Computed values

Pd2Cu7 in P-31m was studied in SevenNet-0 (machine-learned potential), where its average volume per atom equals 12.8 Å^3/atom. Neutral H_{i} in Fr2MgH4 in I4/mmm (calculated in a cell of 35 atoms) was studied in BLYP, where its net spin magnetisation per cell equals 1 Bohr magnetons. Neutral Rh_{Sb} (5-fold site) in La2YRh4Sb3 in P-4m2 (30-site supercell, all Δμ = 0 relative to the elemental phases) was studied in r2SCAN+D3(BJ) (remark: doubtful: it includes the strain energy of another functional's geometry), where its formation energy equals 2.18 eV. The (1 0 1) surface plane of TaNb4Mn5 in P4/mmm (film thickness 11.9 Å) was studied in GGA-PBEsol, where its specific surface energy equals 3.47 J/m^2.